Task: estimate the r2SCAN meta-GGA result for SrCoNiSi2 (I-4m2).
Answer: volume 17 Å³/atom

Task: estimate the r2SCAN+U result for Rb3Np2O5F2 (Cmmm).
Answer: volume 18 Å³/atom